{"compound": "SrNiCuGa", "space_group": "R3m", "method": "HSE12", "density of states within about 0.4 eV of the Fermi level [states/eV per atom]": 0.375}
{"compound": "triclinic Ir3Ti4", "space_group": "P-1", "method": "GGA-PBEsol", "elastic Debye temperature [K]": 355.1}